Simulation summary

crystal & method & remark & σ(E$_{m}$,min) over sites, F single hop, q = -1 [eV] \\
\hline
F interstitial in amorphous InGaZnO$_{4}$ (cooling rate 270 K/ps) & HSE & a learned potential made the glass; not checked against measurements; a lower hop is often missed; one hop doesn't show how mobile it is & 0.54 \\